Crystal & System & Functional & Remark & Energy relative to the wurtzite-type (B4) structure [meV per formula unit] \\
\hline
rocksalt-structured AlN with 12.5% of its cation sites taken by Mg and 12.5% by Zr & zero pressure, one Al$_{36}$Mg$_{6}$Zr$_{6}$N$_{48}$ SQS & DFT (LDA) & the same calculation in r2SCAN+rVV10 missed its lab check & 73.1 \\
B3 (zinc blende) Al$_{0.67}$Sc$_{0.33}$N containing 6.25 at.% substitutional Zn (cation-site basis) and 2.08% compensating V_N (N-site basis) & zero pressure, one Al$_{29}$Sc$_{16}$Zn$_{3}$N$_{47}$ SQS & DFT (LDA) & not checked against measurements & 109.9 \\
Dy-doped layered hexagonal AlN (8.33% of cation sites, layers held flat) & zero pressure, one Al$_{44}$Dy$_{4}$N$_{48}$ SQS & r²SCAN+rVV10 & not checked against measurements & 223.3 \\
zinc blende Al0.75Sc0.25N with La on 4.17% of the cation sites & stress-free, one quasi-random Al34Sc12La2N48 cell & HSE06 on r²SCAN+rVV10 geometries & not checked against measurements & 116.2 \\